Calculated properties

| Formula | Symmetry | Functional | Result |
|---|---|---|---|
| Y2Cu4AlSi3 | P-4m2 | r²SCAN | distance between the nearest copper and silicon atoms 2.32 Å; distance between the nearest copper and aluminum atoms 2.43 Å; distance between the nearest yttrium and silicon atoms 3.00 Å |
| GaSrF5 | P212121 | r²SCAN | distance between the nearest gallium and fluorine atoms 1.84 Å; distance between the nearest strontium and fluorine atoms 2.43 Å |
| RbKSiTe2Se | C2/m | r²SCAN+rVV10 | distance between the nearest silicon and selenium atoms 2.22 Å; distance between the nearest silicon and tellurium atoms 2.46 Å; distance between the nearest potassium and selenium atoms 3.25 Å; distance between the nearest rubidium and selenium atoms 3.43 Å |
| CdSb2 | P43212 | r²SCAN+rVV10 | smallest antimony–antimony separation d_min 2.79 Å; distance between the nearest cadmium and antimony atoms 2.80 Å |
| Ga2V3Ti3 | R32 | r²SCAN | distance between the nearest titanium and vanadium atoms 2.47 Å; distance between the nearest titanium and gallium atoms 2.74 Å |
| C8H6Cl2O2 | P-1 | r²SCAN+rVV10 | distance between the nearest carbon and hydrogen atoms 1.08 Å; distance between the nearest carbon and oxygen atoms 1.21 Å; smallest carbon–carbon separation d_min 1.38 Å; distance between the nearest carbon and chlorine atoms 1.73 Å |
| Ga5Mg | P-62m | r²SCAN | smallest gallium–gallium separation d_min 2.92 Å; distance between the nearest magnesium and gallium atoms 2.95 Å |
| Zn2RhBa | R3m | r²SCAN | distance between the nearest rhodium and zinc atoms 2.54 Å; smallest zinc–zinc separation d_min 2.60 Å; distance between the nearest barium and zinc atoms 3.16 Å |
| RuAlPbO6 | P-31c | r²SCAN | distance between the nearest aluminum and oxygen atoms 1.89 Å; distance between the nearest ruthenium and oxygen atoms 1.94 Å; distance between the nearest lead and oxygen atoms 2.21 Å |
| Al2ZnAg8 | C2/m | r²SCAN | distance between the nearest silver and aluminum atoms 2.73 Å; distance between the nearest silver and zinc atoms 2.75 Å |
| Hf2MoO12P2 | Pbcn | r²SCAN | distance between the nearest phosphorus and oxygen atoms 1.52 Å; distance between the nearest molybdenum and oxygen atoms 1.76 Å; distance between the nearest hafnium and oxygen atoms 2.01 Å |
| Sn3ZnIr4La2 | P-4m2 | r²SCAN | distance between the nearest iridium and tin atoms 2.61 Å; distance between the nearest iridium and zinc atoms 2.63 Å; distance between the nearest lanthanum and iridium atoms 3.35 Å |
| Ga9AgMg2 | P4/mmm | r²SCAN | distance between the nearest silver and gallium atoms 2.91 Å; smallest gallium–gallium separation d_min 2.91 Å; distance between the nearest magnesium and gallium atoms 2.91 Å |
| Bi2NiY | P4/nmm | r²SCAN | distance between the nearest nickel and bismuth atoms 2.64 Å; distance between the nearest yttrium and nickel atoms 3.12 Å; smallest bismuth–bismuth separation d_min 3.20 Å |
| Rh4PdPt3 | C2/m | r²SCAN | distance between the nearest rhodium and palladium atoms 2.73 Å; distance between the nearest rhodium and platinum atoms 2.73 Å |
| In5Ni2Nb4 | P2/m | r²SCAN | smallest nickel–nickel separation d_min 2.48 Å; distance between the nearest niobium and nickel atoms 2.61 Å; distance between the nearest nickel and indium atoms 2.70 Å; smallest indium–indium separation d_min 2.90 Å |
| Pd9In2Ga | P4/mmm | r²SCAN | distance between the nearest palladium and gallium atoms 2.72 Å; smallest palladium–palladium separation d_min 2.72 Å; distance between the nearest palladium and indium atoms 2.82 Å |
| GaZnV6 | Amm2 | r²SCAN | smallest vanadium–vanadium separation d_min 2.53 Å; distance between the nearest vanadium and gallium atoms 2.56 Å; distance between the nearest vanadium and zinc atoms 2.56 Å |
| PtSrSb2 | Cmcm | r²SCAN+rVV10 | distance between the nearest platinum and antimony atoms 2.63 Å; distance between the nearest strontium and antimony atoms 3.43 Å |
| Mg4CaSr5 | P4/mmm | r²SCAN | distance between the nearest strontium and magnesium atoms 3.62 Å; distance between the nearest strontium and calcium atoms 4.12 Å |
| KMgS2O8 | P-1 | r²SCAN | distance between the nearest sulfur and oxygen atoms 1.46 Å; distance between the nearest magnesium and oxygen atoms 2.05 Å; distance between the nearest potassium and oxygen atoms 2.81 Å |
| Rh4MgBa2Sb3 | P-4m2 | r²SCAN | distance between the nearest rhodium and antimony atoms 2.66 Å; distance between the nearest magnesium and rhodium atoms 2.68 Å; distance between the nearest barium and rhodium atoms 3.48 Å |
| C17H18N2O | P-1 | r²SCAN+rVV10 | distance between the nearest carbon and hydrogen atoms 1.08 Å; distance between the nearest carbon and oxygen atoms 1.22 Å; distance between the nearest carbon and nitrogen atoms 1.28 Å; smallest carbon–carbon separation d_min 1.39 Å |
| Rh3Ba | R-3m | r²SCAN | smallest rhodium–rhodium separation d_min 2.58 Å; distance between the nearest barium and rhodium atoms 3.18 Å |
| SnLa12Ge4S28 | P1 | r²SCAN | distance between the nearest germanium and sulfur atoms 2.18 Å; distance between the nearest tin and sulfur atoms 2.57 Å; distance between the nearest lanthanum and sulfur atoms 2.84 Å |
| Y2Mn3Ge4 | Cmce | r²SCAN | distance between the nearest manganese and germanium atoms 2.48 Å; distance between the nearest yttrium and germanium atoms 3.01 Å |
| NdRbSeS | R3m | r²SCAN+rVV10 | distance between the nearest neodymium and sulfur atoms 2.87 Å; distance between the nearest neodymium and selenium atoms 2.97 Å; distance between the nearest rubidium and sulfur atoms 3.36 Å |
| Al6CuCa | P4/mmm | r²SCAN | distance between the nearest copper and aluminum atoms 2.52 Å; smallest aluminum–aluminum separation d_min 2.56 Å; distance between the nearest calcium and aluminum atoms 3.22 Å |
| AmI5 | Cm | r²SCAN+rVV10 | smallest iodine–iodine separation d_min 2.81 Å; distance between the nearest americium and iodine atoms 3.11 Å |
| Zn4CuNi3 | I4/mmm | r²SCAN | distance between the nearest nickel and zinc atoms 2.48 Å; distance between the nearest copper and zinc atoms 2.54 Å |
| Au2Rh3Ba8 | C2/m | r²SCAN | distance between the nearest barium and rhodium atoms 2.98 Å; distance between the nearest barium and gold atoms 3.30 Å |
| Ca7Sr3Ba2 | P2/m | r²SCAN | smallest calcium–calcium separation d_min 3.81 Å; distance between the nearest barium and calcium atoms 3.84 Å; distance between the nearest strontium and calcium atoms 3.84 Å; smallest strontium–strontium separation d_min 4.12 Å |